Calculated properties

| Compound | Case | Functional | Remark | ²H quadrupole coupling constant C_Q [MHz] | η (EFG) |
|---|---|---|---|---|---|
| InGaZnO4 in a low-density amorphous state at 4.75 g/cm³ | H atom (neighbours Zn at 1.69 Å (which has 2 O), In at 1.84 Å (5 O); nearest O at 2.84 and 2.90 Å) at an O vacancy holding one H (charge -1; as H on metal; the missing O was bonded to 2 In and 1 Zn; nearest metals Zn at 1.8 Å, In at 2.3 Å, In at 2.3 Å, Ga at 3.2 Å and Ga at 3.7 Å) | r²SCAN | such values missed their lab check, which had only other elements; a learned potential made the glass; metals trap two of the electrons, and in HSE06 such forms are almost never as stable as charge +1 | 0.074 | 0.15 |